First-principles data

[WC] LaYIn₂O₆ (space group P3m1): hole effective mass (harmonic mean over directions) = 6.055 m₀
[r²SCAN+D3(BJ)] ordered AlTe₀.₅Se₀.₅ (space group R3m): hole effective mass (harmonic mean over directions) = 0.441 m₀, Voigt–Reuss–Hill shear modulus = 17.00 GPa, Young's modulus (Voigt–Reuss–Hill average) = 42.15 GPa, elastic constant C11 = 87.36 GPa, elastic constant C12 = 22.45 GPa
[PBE+D3(BJ)] SiSSe (space group P3m1), on the lattice of GeSSe: hole effective mass (harmonic mean over directions) = 0.498 m₀, Voigt–Reuss–Hill shear modulus = 25.51 GPa, Young's modulus (Voigt–Reuss–Hill average) = 59.60 GPa, elastic constant C11 = 126.2 GPa, elastic constant C12 = 26.87 GPa
[DFT (PBEsol)] Mg₄Ga₂O₇ (space group P6₃/mmc): hole effective mass (harmonic mean over directions) = 2.591 m₀